| compound | space group | system | theory | remark | photon energy of vertical emission on electron capture at charge +1, if radiative [eV] | vertical photoionisation energy for electron release from charge state 0 [eV] | vertical PL energy, valence band hole captured by the defect at q = 0 [eV] | vertical photoionization energy for hole emission from charge state +1 [eV] |
|---|---|---|---|---|---|---|---|---|
| InGaZnO4 | P2/m | Al on Ga's site next to a vacancy of Zn, with its cations ordered, net spin 1 μB at charge +1 and 0 μB at charge 0 | HISS | one charge is never the lowest (negative U); such values missed their lab check | 0.48 | 3.78 | 0.27 | 3.56 |